Calculated properties

| Formula | System | Theory | Transition-state interatomic distance of the B–H bond broken in the reaction [Å] | Lower bound on the imaginary mode frequency at the first-order saddle point [cm^-1] |
|---|---|---|---|---|
| clean Al(111) | reaction BH3 → BH2* + H* (dissociative adsorption), 1.10 nm² surface cell | r2SCAN+rVV10 | 1.99 | 822 |